DFT results

| formula | case | method | result |
|---|---|---|---|
| pre-reaction complex of the gas-phase reaction Si(OCH3)3(CH2CH2CH3) + Si(OH)2(OSiH3)2 → Si(OCH3)2(CH2CH2CH3)(OSi(OH)(OSiH3)2) + CH3OH | singlet; second reactant: a molecular model of a geminal silanol; surface modeled: silica | ωB97X-D3(BJ) | molar entropy at 298 K and 1 bar referenced to the isolated reactants -216.7 J/(mol K); net charge of the first reactant fragment from Hirshfeld population analysis 0.17 e |
| the reactant complex of the gas-phase reaction WCl5 + Si(OH)2(OSiH3)2 → W(OSi(OH)(OSiH3)2)Cl4 + HCl | doublet; second reactant: a molecular model of a geminal silanol; surface modeled: silica | ωB97X-D3(BJ) | molar entropy at 298 K and 1 bar referenced to the isolated reactants -192.1 J/(mol K); net charge of the first reactant fragment from Hirshfeld population analysis -0.13 e; α minus β electron population on the first reactant's atoms 0.98 |
| the reactant complex of the gas-phase reaction Al(CH3CH(CH3)O)(CH3)2 + Si(NH2)4 → Al(CH3CH(CH3)O)(CH3)(NH2) + Si(CH3)(NH2)3 | singlet; second reactant: a molecular model of an amino group; surface modeled: silicon nitride | ωB97X-D3(BJ) | molar entropy at 298 K and 1 bar referenced to the isolated reactants -203.4 J/(mol K); net charge of the first reactant fragment from Hirshfeld population analysis -0.25 e |
| the reactant complex of the gas-phase reaction Mo(CO)5 + C6H5OH → MoH(OC6H5)(CO)5 | singlet; second reactant: a molecular model of a phenolic hydroxyl; surface modeled: an oxidised carbon mask, or a resist | ωB97X-D3(BJ) | molar entropy at 298 K and 1 bar referenced to the isolated reactants -169.4 J/(mol K); length of the shorter additional bond between the reactants (Mo-C) 2.65 Å; MBO(Mo–C) for the shorter additional inter-reactant bond 0.24; r(Mo-C) for the longer additional inter-reactant bond 2.76 Å; Mayer bond order of the longer additional Mo-C bond between the two reactants 0.18; net charge of the first reactant fragment from Hirshfeld population analysis -0.14 e |
| the product complex of the gas-phase reaction Si(CH3)2(N(CH3)2)2 + Si(OH)2(OSiH3)2 → Si(CH3)2(N(CH3)2)(OSi(OH)(OSiH3)2) + HN(CH3)2 | singlet; second reactant: a molecular model of a geminal silanol; surface modeled: silica | ωB97X-D3(BJ) | molar entropy at 298 K and 1 bar referenced to the isolated reactants -215.7 J/(mol K); net charge of the first reactant fragment from Hirshfeld population analysis 0.27 e |
| reactant complex of the gas-phase ligand exchange WH2Cp2 + Zn(C2H5)2 → WH(C2H5)Cp2 + ZnH(C2H5) | singlet | ωB97X-D3(BJ) | molar entropy at 298 K and 1 bar referenced to the isolated reactants -191.7 J/(mol K); r_W–Zn (extra reactant–reactant bond) 2.97 Å; Mayer bond order for the additional inter-reactant W-Zn bond 0.23; r_H–Zn (extra reactant–reactant bond) 2.06 Å; Mayer bond order for the additional inter-reactant H-Zn bond 0.17; net charge of the first reactant fragment from Hirshfeld population analysis 0.26 e |
| the reactant complex of the gas-phase reaction Si(CH3)3(N(CH3)2) + Si(OH)(OSiH3)3 → Si(CH3)3(OSi(OSiH3)3) + HN(CH3)2 | singlet; second reactant: a molecular model of a lone silanol; surface modeled: silica | ωB97X-D3(BJ) | molar entropy at 298 K and 1 bar referenced to the isolated reactants -207.3 J/(mol K); net charge of the first reactant fragment from Hirshfeld population analysis 0.16 e |
| reaction intermediate (VOCl3 + BH3 → VH(BH2O)Cl3, addition, gas phase) | singlet, with both the old and the new bonds | ωB97X-D3(BJ) | molar entropy at 298 K and 1 bar referenced to the isolated reactants -148.2 J/(mol K); r_V–B (extra reactant–reactant bond) 2.33 Å; Mayer bond order for the additional inter-reactant V-B bond 0.28; net charge of the first reactant fragment from Hirshfeld population analysis 0.12 e |
| pre-reactive complex of the abstraction Al(CH3)2Cl + CH3 → Al(CH3)2 + CH3Cl in the gas phase | doublet | ωB97X-D3(BJ) | molar entropy at 298 K and 1 bar referenced to the isolated reactants -125.5 J/(mol K); r_Al–C (extra reactant–reactant bond) 2.44 Å; Mayer bond order for the additional inter-reactant Al-C bond 0.39; net charge of the first reactant fragment from Hirshfeld population analysis -0.17 e; α minus β electron population on the first reactant's atoms 0.20 |
| the reactant complex of the gas-phase ligand exchange SiCl4 + Al(C2H5)3 → SiCl3CH2CH3 + Al(C2H5)2Cl | singlet | ωB97X-D3(BJ) | molar entropy at 298 K and 1 bar referenced to the isolated reactants -157.0 J/(mol K); net charge of the first reactant fragment from Hirshfeld population analysis 0.21 e |
| intermediate in the gas-phase ligand-exchange reaction IrCl(CO)3 + BH3 → IrH(CO)3 + BH2Cl | singlet, with both the old and the new bonds | ωB97X-D3(BJ) | molar entropy at 298 K and 1 bar referenced to the isolated reactants -148.7 J/(mol K); r_Ir–B (extra reactant–reactant bond) 2.46 Å; Mayer bond order for the additional inter-reactant Ir-B bond 0.22; net charge of the first reactant fragment from Hirshfeld population analysis 0.17 e |
| entrance-channel complex of the gas-phase SiH2Cl2 + O → SiHCl2 + OH abstraction | triplet | ωB97X-D3(BJ) | molar entropy at 298 K and 1 bar referenced to the isolated reactants -93.3 J/(mol K); net charge of the first reactant fragment from Hirshfeld population analysis -0.04 e; α minus β electron population on the first reactant's atoms 0.04 |